Calculated properties

With vdW-DF-cx, we obtain for monoclinic thallium thorium tin sulfide Tl2ThSnS4 in P2/m (remark: doubtful: it includes the strain energy of another functional's geometry) a formation enthalpy of -1.08 eV/atom. With r2SCAN+SOC, we obtain for GeSi4C in Cm a cell volume per atom of 17.1 Å3/atom. Calculations on Mo2AlC MAX phase with r2SCAN+SOC yield a cell volume per atom of 13.2 Å3/atom. With r2SCAN, we obtain for tetragonal Co2Ni4In2BC in I4/mmm (constrained to the Ir2Ni4In2BC lattice) (remark: without LO-TO splitting) a top zone-centre optical mode of 626 cm^-1. With LDA, we obtain for RbScTe2 in P-3m1 (remark: doubtful: it includes the strain energy of another functional's geometry) a formation enthalpy of -1.24 eV/atom. Calculations on tetragonal barium iridium germanide BaIrGe in P4/nmm ((001) in-plane biaxial strain of +3%) with SevenNet-0 (machine-learned potential) (remark: doubtful: it relaxed to a cell whose proportions differ from the given one's by over 8%) yield a strain energy per atom of 6.117 meV per atom and a ⟨σ_∥⟩ (tension positive) of 1.213 GPa. Calculations on hexagonal Mn-In compound MnIn in P6/mmm with PBEsol (remark: without LO-TO splitting) yield a top zone-centre optical mode of 251 cm^-1. With PBEsol, we obtain for Li2SrPbAs2 in P-3m1 an elastic constant C13 of 33.38 GPa, an elastic constant C33 of 56.37 GPa, an elastic constant C44 of 37.50 GPa, a median of the optical transition energies of 2.029 eV, a VRH Poisson's ratio of 0.222 and a longitudinal sound speed in the polycrystalline material of 3.893 km s⁻¹. Calculations on monoclinic cesium potassium rubidium fluoride CsK3RbF5 in Cm with PET-MAD-S 1.6+D3(BJ) (machine-learned potential) yield a transverse wave speed c_T in a polycrystalline solid of 2.085 km s⁻¹ and a Debye temperature from elastic wave velocities of 252.6 K. With revPBE0+SOC, we obtain for monoclinic Li2Ga2SeTe3 in C2 a computed band gap of 2.99 eV. Calculations on tetragonal Hf-Pt-Cu compound HfPt2Cu in P4/mmm with HSE06 yield a DOS near E_F (about ±0.2 eV) of 0.460 states/eV per atom and a Fermi velocity averaged over the Fermi surface of 4.657 10⁵ m/s. Calculations on stannite Cu2CdSiTe4 in I-42m with HSE06 (remark: doubtful: it includes the strain energy of another functional's geometry) yield a formation enthalpy of -0.31 eV/atom. Calculations on rhombohedral SiSbSe3 in R-3 with r2SCAN yield an average electron effective mass of 0.18 m_0. Calculations on monoclinic Ba3SrTe2Br4 in Pm with r2SCAN+D3(BJ) (remark: doubtful) yield an average electron effective mass of 0.63 m_0. With HSE06, we obtain for triclinic ordered PtI1.25Br0.75 in P1 (remark: doubtful: it includes the strain energy of another functional's geometry) a formation energy referenced to the P21/c phases of PtI2 and PtBr2 of 5.354 meV per atom. With SCAN+rVV10, we obtain for ZrTi2Pt3Si3 in P3m1 (+2% biaxial strain in the (0001) plane, other dimensions held) a strain energy per atom of 17.64 meV per atom and a ⟨σ_∥⟩ (tension positive) of 7.849 GPa.